DFT results

DFT (r2SCAN) gives Al9Ga2Ca3 in No. 71 an absorption of a small sphere in water (400 to 700 nm) of 9.3 μm²/μm³ and an absorption of a small sphere in water (700 to 1350 nm) of 3.8 μm²/μm³.

DFT (r2SCAN) gives Hf3N2 in No. 167 an absorption of a small sphere in water (400 to 700 nm) of 19 μm²/μm³ and an absorption of a small sphere in water (700 to 1350 nm) of 7.1 μm²/μm³.

DFT (r2SCAN) gives Ga6YCa in No. 25 an absorption of a small sphere in water (400 to 700 nm) of 11 μm²/μm³ and an absorption of a small sphere in water (700 to 1350 nm) of 3.1 μm²/μm³.

DFT (r2SCAN) gives SrMg3In in P21/m an absorption of a small sphere in water (400 to 700 nm) of 15 μm²/μm³ and an absorption of a small sphere in water (700 to 1350 nm) of 5.7 μm²/μm³.